| crystal | symmetry | case | theory | remark | result |
|---|---|---|---|---|---|
| Ba11Te3Se6F4 | R-3m | - | r²SCAN+rVV10 | - | E_form -2.75 eV per atom |
| K2Au2ZrTe4 | C2 | - | r²SCAN+rVV10 | - | volume 33.8 Å³ per atom |
| tetragonal Gd2Sb | I4/mmm | - | r²SCAN+rVV10 | - | magnetic moment 5.35 μB per atom |
| hexagonal BaAs4O6Te | P6/mmm | - | optB86b-vdW | - | mass density 5.39 g cm⁻³; energy relative to competing phases 6 meV/atom |
| orthorhombic LiPb2F5 | Cmc21 | - | HSE | - | computed smallest valence-to-conduction band separation at the same k-point 5.88 eV |
| tetragonal CdAlBSe4 | I-4 | - | G0W0@r²SCAN | - | smallest vertical quasi-particle gap at the G₀W₀ level with an r²SCAN reference 3.34 eV; direct QP gap minus fundamental QP gap (G_0W_0 from r2SCAN) 0.00 eV |
| W2Se3S | P21/m | - | r²SCAN+rVV10 | - | volume 20.1 Å³ per atom |
| hexagonal LiZr2Te3 | P63/mmc | - | r²SCAN+rVV10 | - | volume 24.2 Å³ per atom |
| tetragonal Ni2Ir2Pt | I4/mmm | - | r²SCAN | - | largest local moment 0.72 μ_B; net magnetization 0.00 T; magnitude of the spin polarisation P at the Fermi energy 0.0 % |
| tetragonal Te2At | P4/nmm | - | r²SCAN+rVV10 | - | mass density 6.76 g cm⁻³; energy relative to competing phases 53 meV/atom; total density of states (TDOS) at E_F 0.29 per eV per atom |
| WS2: monolayer WS2 with 3 W removed, structure ae8059 | - | - | Our DFT code (PBEsol) | - | total energy change from the initial state 1.15 eV |
| triclinic Cs8Nb2O9 | P-1 | - | r²SCAN | - | E_form -2.16 eV per atom |
| tetragonal Pt2PdSi | I4/mcm | - | r²SCAN | - | volume 14.7 Å³ per atom |
| GaSe (dopant: Zn, doping density: 10^17.45/cm³, growth: 750 °C at anion share 1) | - | - | Our DFT code (r²SCAN) | in holes, at the solubility limit | log10 of the doping limit per cubic centimeter 17.25 |
| tetragonal Hf2Si | I4/mcm | (211) facet | r²SCAN | - | surface energy 2.27 J/m2 |
| orthorhombic LiZn(CO3)(OH) | Pmn21 | - | r²SCAN | - | volume 10.4 Å³ per atom |
| ZrBr | R-3m | - | rev-vdW-DF2 | - | mass density 5.69 g cm⁻³; energy relative to competing phases -22 meV/atom; total density of states (TDOS) at E_F 0.18 per eV per atom |
| MgTe with 10% ZnTe, doped with 10^15.6 cm⁻³ N, grown at 600 °C with anion share 0.7 and 10^0 bar of hydrogen, annealed at 600 °C | - | - | Our DFT code (r²SCAN) | - | log10 of the hole concentration in cm⁻³ 15.47; dopant supersaturation -0.120 eV |
| threefold-coordinated F in 2 nm HfO2 on 1.07 nm SiO2 with a +0.4 V dipole | - | - | GGA-PBEsol | - | equivalent oxide thickness (EOT) 1.52 nm |
| GaSb (dopant: Si, doping density: 10^18.5/cm³, growth: 460 °C at anion share 0.5) | - | - | VASP (PBEsol with hybrid band edges) | - | log10 of the hole concentration in cm⁻³ 18.50; acceptor binding energy 0.0101 eV; log₁₀ of the charge carried by compensating defects in e per cm³ 15.12; log₁₀ of the solute saturation concentration in cm⁻³ 19.17; dopant supersaturation -0.200 eV |
| HO–Si–NH–Si(O)–NH2 dimers at −1% strain | - | - | VASP (PBE, half hole) | - | ΔE_B(O 1s) -0.29 eV; ΔE_B(N 1s) 0.14 eV; 2p core-level shift (CLS) of the left silicon atom 1.38 eV; ΔBE(Si 2p, right atom) 1.70 eV |
| SrCuBi | P63/mmc | (10-12) surface | r²SCAN+rVV10 | - | surface energy 0.80 J/m2 |
| tetragonal NpO3 | I4/mcm | - | r²SCAN | - | computed electronic band gap 1.51 eV |
| H/Ge2Si1/H slab (ε = +1%, electron sheet density n_s = 6×10¹² cm⁻²) | - | - | Our DFT code (LDA, rigid bands) | - | Stark contribution to the band-gap shift 14 meV; capacitance-equivalent oxide thickness 2.18 nm |